DFT results

r2SCAN+rVV10 predicts that CsLa2CuSeS3 (Cmcm, #63) has an average QTAIM charge of Cs of 0.78 e, an average QTAIM charge of La of 1.88 e, an average QTAIM charge of Cu of 0.41 e, an average QTAIM charge of Se of -1.09 e and an average QTAIM charge of S of -1.29 e.
r2SCAN+rVV10 predicts that C8H8ClN3S (P-1, #2) has a nearest-neighbour H–N distance of 1.01 Å, a nearest-neighbour C–H distance of 1.08 Å, a nearest-neighbour C–N distance of 1.29 Å, a closest C–C contact distance of 1.38 Å, a nearest-neighbour C–S distance of 1.70 Å and a nearest-neighbour C–Cl distance of 1.74 Å.
DFT (r2SCAN) predicts that the Rh-Pt-Zn compound Rh2Pt9Zn (P4/mmm, #123) has a heat of formation of -0.14 eV/atom.
DFT (r2SCAN) gives the Sc-Zr-Zn compound ScZrZn17 (R3m, #160) a CIELAB lightness L* of 80, an a* coordinate in CIELAB color space of 1, a b* coordinate in CIELAB colour space of -2 and a C* value in CIELAB color space of 2.